Y$_6$SbAs$_2$S$_3$ (C2/m) was studied in r2SCAN, where its occupied As 4s band center relative to the Fermi level equals -11.41 eV, its 4p-projected electron count per As site in the occupied bands equals 3.9, its occupied As 4p band center relative to the Fermi level equals -3.29 eV, its 3p-projected electron count per S site in the occupied bands equals 4.7 and its occupied S 3p band center relative to the Fermi level equals -5.30 eV. Ba2Rh3PdSb4 (P-4m2) was studied in r2SCAN, where its 5s-projected electron count per Sb site in the occupied bands equals 1.6, its occupied Sb 5s band center relative to the Fermi level equals -9.75 eV, its 5p-projected electron count per Sb site in the occupied bands equals 3.6 and its occupied Sb 5p band center relative to the Fermi level equals -3.29 eV. Within HSE06, PaBr$_4$F (I4/m) is found to have a calculated minimum direct band gap of 3.26 eV, a calculated SOC-corrected band gap of 2.97 eV and a calculated minimum direct band gap with spin-orbit coupling of 3.09 eV. rocksalt TmN was studied in r2SCAN, where its B/G equals 1.26, its longitudinal wave velocity equals 5.91 km s⁻¹, its transverse elastic wave velocity v$_t$ equals 3.67 km s⁻¹, its average speed of sound equals 4.04 km s⁻¹, its θ$_D$ equals 503 K and its minimum lattice thermal conductivity equals 1.3 W m-1 K-1.